Ba₂CdNpS₅ in Cmc2₁ was studied in r2SCAN+rVV10, where its VB effective density of states at 300 K equals 1.1e+20 cm⁻³, its separation of the two highest valence bands in the VBM spin channel equals 0.00 eV and its splitting between the highest spin-up and highest spin-down valence states equals 0.34 eV.